Computed values

According to LAK, AgCuIn2 (Pmm2) has a density of states within about 0.2 eV of the Fermi level of 0.271 states/eV per atom and a mean Fermi velocity of 9.566 10⁵ m/s.
At the r2SCAN+rVV10 level, TaMoSe4 (P-6m2, #187) shows a density of states within about 0.2 eV of the Fermi level of 0.407 states/eV per atom.
According to DFT (PBE), Si4C3Ge (P3m1) (at 3 GPa) has a density of states within about 0.2 eV of the Fermi level of 0.232 states/eV per atom.
At the RPBE level, nickel selenide (F-43m, #216) shows a density of states within about 0.2 eV of the Fermi level of 0.976 states/eV per atom and a mean Fermi velocity of 5.427 10⁵ m/s.
At the DFT (PBEsol) level, VMoN2 (P-3m1) (+3% uniaxial strain along [0001], other dimensions held) shows a density of states within about 0.2 eV of the Fermi level of 0.488 states/eV per atom, a mean Fermi velocity of 4.932 10⁵ m/s, an energy relative to the unstrained cell of 20.49 meV/atom and a uniaxial stress, positive in tension of 23.73 GPa.
According to DFT-LDA, TaZr2NbSi4 (Pmmm, #47) has a density of states within about 0.2 eV of the Fermi level of 0.539 states/eV per atom.
According to PBE+D3, LiAlPI (P63mc) (+1% biaxial strain in the (0001) plane) (remark: doubtful) has a density of states within about 0.2 eV of the Fermi level of 0.154 states/eV per atom.
According to vdW-DF-cx, Pb2TiRuO6 (Pmm2, #25) (under biaxial strain of -0.8% in the (001) plane) (remark: doubtful: the k-mesh, or the interpolation on it, may be too coarse) has a density of states within about 0.2 eV of the Fermi level of 0.399 states/eV per atom and a spin polarisation near the Fermi level of 14.29 %.
At the DFT-LDA level, Sc3BBi (Pm-3m, #221) shows a density of states within about 0.2 eV of the Fermi level of 0.491 states/eV per atom, a shear modulus (Hill average) of 70.60 GPa, a Young's modulus (Hill average) of 167.6 GPa, an elastic constant C11 of 206.6 GPa, an elastic constant C12 of 30.64 GPa and an elastic constant C44 of 60.92 GPa.
At the DFT-LDA level, TaNbCo6 (P4/mmm, #123) (+2% uniaxial strain parallel to [100]) shows a density of states within about 0.2 eV of the Fermi level of 1.033 states/eV per atom, an energy relative to the unstrained cell of 4.000 meV/atom and a uniaxial stress, positive in tension of 5.109 GPa.
At the DFT (PBE) level, ZrNb2N3 (P-3m1) shows a density of states within about 0.2 eV of the Fermi level of 0.438 states/eV per atom.
According to DFT (PBEsol), CaCu5-type YCo5 (under biaxial strain of +2.25% in the (0001) plane) has a density of states within about 0.2 eV of the Fermi level of 1.554 states/eV per atom, a spin polarisation near the Fermi level of -80.92 %, a largest spin moment on one atom of 1.609 μB, an energy relative to the unstrained cell of 9.814 meV/atom and a mean in-plane stress, positive in tension of 4.931 GPa. In experiments on unstrained YCo5 (CaCu5 type, P6/mmm), the ordered moment is 1.72 μB (for Co, 3g site, neutron diffraction).
At the SCAN level, Pb2HfNbO6 (I4mm, #107) (at p = 5 GPa) shows a density of states within about 0.2 eV of the Fermi level of 0.430 states/eV per atom.
According to r2SCAN meta-GGA, Sn3Ge5 (Pm) (+1% biaxial strain in the (001) plane) has a density of states within about 0.2 eV of the Fermi level of 0.089 states/eV per atom, an energy relative to the unstrained cell of 1.772 meV/atom and a mean in-plane stress, positive in tension of 1.142 GPa.
At the rev-vdW-DF2 level, HgGeNP (P-6m2) (on the lattice of HgSiNP) shows a density of states within about 0.2 eV of the Fermi level of 0.979 states/eV per atom.
At the DFT (PBEsol) level, NbIr (P4/mmm) shows a density of states within about 0.2 eV of the Fermi level of 0.807 states/eV per atom, a mean Fermi velocity of 6.231 10⁵ m/s, a Drude plasma energy (mean over directions) of 7.934 eV, a Drude plasma energy (in the basal plane) of 7.981 eV, a Drude plasma energy (along c) of 7.840 eV and a resistivity times mean free path, ρλ (mean over directions) of 5.730 10⁻¹⁶ Ω m².
According to DFT (PBEsol), LaAuSi (I41md) (on the lattice of LaNiSi) has a density of states within about 0.2 eV of the Fermi level of 0.693 states/eV per atom.
At the DFT (PBE) level, rock salt molybdenum mononitride (Fm-3m, #225) (fixed TiN cell) shows a density of states within about 0.2 eV of the Fermi level of 0.771 states/eV per atom and a mean Fermi velocity of 6.480 10⁵ m/s.
According to DFT (PBEsol), NbNi (P-6m2) has a density of states within about 0.2 eV of the Fermi level of 0.831 states/eV per atom and a mean Fermi velocity of 4.056 10⁵ m/s.
At the DFT (PBEsol) level, TaTi2Ni2Si3 (Pm) (on the lattice of HfTi2Ni2Si3) shows a density of states within about 0.2 eV of the Fermi level of 0.926 states/eV per atom.
According to DFT (PBEsol), Nb2Cd3P4 (P-43m) has a density of states within about 0.2 eV of the Fermi level of 0.663 states/eV per atom.
At the revPBE level, beta-cobalt aluminide shows a density of states within about 0.2 eV of the Fermi level of 0.442 states/eV per atom.
According to PBE+D3(BJ), GaSbSeTe2 (R3m, #160) has a density of states within about 0.2 eV of the Fermi level of 0.184 states/eV per atom.
At the r2SCAN meta-GGA level, delta-tantalum nitride shows a density of states within about 0.2 eV of the Fermi level of 0.365 states/eV per atom, a mean Fermi velocity of 10.48 10⁵ m/s, a shear modulus (Hill average) of 103.3 GPa, a Young's modulus (Hill average) of 282.2 GPa, an elastic constant C11 of 743.2 GPa and an elastic constant C12 of 157.1 GPa. As measured, TaN (ε, P-62m) has a Young's modulus of 575.65 GPa (293 K).
At the DFT (PBE) level, Ni4AlSi (P-6m2, #187) shows a density of states within about 0.2 eV of the Fermi level of 0.546 states/eV per atom.
According to SCAN, cubic perovskite BaNbO3 (Pm-3m, #221) has a density of states within about 0.2 eV of the Fermi level of 0.261 states/eV per atom.
According to r2SCAN meta-GGA, TiNiSi4 (Amm2, #38) (at p = 4 GPa) has a density of states within about 0.2 eV of the Fermi level of 0.509 states/eV per atom.
At the DFT (PBE) level, TiGeSi (Fdd2, #43) (uniaxial ε_[010] = +1.5%, ε_⊥ = 0) shows a density of states within about 0.2 eV of the Fermi level of 0.374 states/eV per atom.
At the r2SCAN+rVV10 level, Hf4CN3 (Pm-3m, #221) shows a density of states within about 0.2 eV of the Fermi level of 0.257 states/eV per atom.
According to vdW-DF-cx, IrSi (Pmmn) (at 8 GPa) has a density of states within about 0.2 eV of the Fermi level of 0.444 states/eV per atom and a mean Fermi velocity of 5.161 10⁵ m/s.
According to RPBE, Cu3Au-type Pt3Cd (fixed Pt3Zn cell) has a density of states within about 0.2 eV of the Fermi level of 0.876 states/eV per atom.
At the DFT (PBE) level, LiAg (P3m1, #156) (+2% uniaxial strain parallel to [11-20]) shows a density of states within about 0.2 eV of the Fermi level of 0.341 states/eV per atom and a mean Fermi velocity of 9.509 10⁵ m/s.